{"compound": "ordered Zn0.5Cd0.5S0.5Te0.25Se0.25", "space_group": "P4/mmm, no. 123", "method": "PET-MAD-S 1.6 (machine-learned potential)", "formation energy [eV/atom]": -0.45}
{"compound": "Ni5PdCo", "space_group": "Imm2, no. 44", "method": "PET-OMat-S (machine-learned potential)", "formation energy [eV/atom]": 0.03}
{"compound": "Co2Pd3", "space_group": "Cmmm, no. 65", "system": "ferromagnetic alignment", "method": "r2SCAN meta-GGA", "density of states within about 0.4 eV of the Fermi level [states/eV per atom]": 0.780, "spin polarisation near the Fermi level [%]": -64.73, "largest spin moment on one atom [μB]": 2.199}
{"compound": "ordered In0.75Al0.25As", "space_group": "R-3m, no. 166", "method": "r2SCAN meta-GGA", "volume [Å³/atom]": 21.8}